First-principles data

* reaction Ta(N(CH3)2)3(NH2)* → Ta(N(CH3)2)3* + NH2* on N-terminated ε-TaN(10-11): harmonic transition-state theory on r2SCAN+rVV10//rev-vdW-DF2 (remark: the same calculation in rev-vdW-DF2 missed its lab check on barriers; a much lower path may exist) log10 of the forward rate coefficient in s⁻¹ at 200 °C 0.6, log10 of the forward rate coefficient in s⁻¹ at 300 °C 3.1, log10 of the forward rate coefficient in s⁻¹ at 400 °C 5.0, log10 kb (s⁻¹ per site, unit coverages) at 300 °C -3.1
* monoclinic Ga2O3, interstitial Ti atom (Ti_i): HSE06 hybrid DFT nearest-neighbour distance dNN of Ti (neighbour: O), charge +4 1.82 Å, nearest-neighbour distance dNN of Ti (neighbour: O), charge +3 1.88 Å, nearest-neighbour distance dNN of Ti (neighbour: O), charge +2 1.86 Å
* WSi2(110)/TiN(111)/WSi2(110) trilayer (C11b WSi2, 7 atomic layers of N-terminated rock-salt TiN), listed from the bottom up, matched at 3:7:3 surface cells, strained by up to 1%, each crystal's close-packed rows turned from the last one's by 19° then 19°: r2SCAN meta-GGA (remark: an idealized interface) d_interlayer (TiN/top WSi2) 1.65 Å, minimum N-Si distance at the interface between the TiN and the upper WSi2 1.82 Å, minimum N-W distance at the interface between the TiN and the upper WSi2 2.09 Å, minimum Ti-Si distance at the interface between the TiN and the upper WSi2 2.96 Å, minimum Ti-W distance at the interface between the TiN and the upper WSi2 2.82 Å
* Zn/Ti co-substituted wurtzite AlN with cation-site fractions of 16.7% Zn and 16.7% Ti, (0001) film at +1% biaxial strain, one quasi-random Al32Zn8Ti8N48 cell: DFT (PBEsol) (remark: not checked against measurements) unit-cell parameter a 3.200 Å, unit-cell edge c 4.984 Å
* ionizing collision of an electron with a free CrO2I2 molecule producing CrO2I + I⁺ + 2e: r2SCAN-D4//ωB97X-D3(BJ) (remark: not checked against measurements; the double hybrid and the other functionals disagree; includes a large, rough spin-orbit shift) thermodynamic energy threshold E_thr at 0 K 12.59 eV
* first transition state in the aqueous oxidation of the Si-Si bond of SiH(SiH3)2-SiH3 (a cluster model of silicon) by H2O2 with HF, 3 further explicit waters, etchant at 1 mol/L, its parts already together, multistep oxidation; at this point: Si-O forms and 4 H transfers: B3LYP-D4/C-PCM silicon–silicon separation along the bond to the leaving group 2.351 Å, magnitude of the imaginary frequency ν‡ 184 cm⁻¹
* initially clean Si(100)-p(2×2) buckled-dimer surface with Cl at a coverage of 10.2 × 10¹⁴ cm⁻², one impact of a neutral 25 eV Ar atom, incident along the normal, aimed at a point 0.1 Å from the highest Si atom, on a line that passes 1.85 Å from Cl 1.0 Å above the top and 0.10 Å from Si at the top, slab at 0 K, depths below the host's highest atom, negative above it: r2SCAN molecular dynamics (remark: one trajectory, not a mean) projectile KE after 53 fs 1.08 eV, projectile KE after 77.9 fs 1.44 eV, projectile KE after 101.9 fs 1.45 eV, projectile KE after 125.9 fs 1.43 eV
* TiSi2 in No. 70, lanthanum impurity atoms dissolved, rich limits set by the pure elements or spontaneous vacancies, ignoring other compounds: r2SCAN meta-GGA (remark: this method missed its lab check; may not be converged with the cell's size; this route is in doubt) equilibrium activation energy for diffusion by the Si vacancy mechanism, relative to its most stable site (Ti-rich limit) 1.88 eV, Si-rich equilibrium activation enthalpy of diffusion via V_Si, with its most stable site as the zero of energy 2.83 eV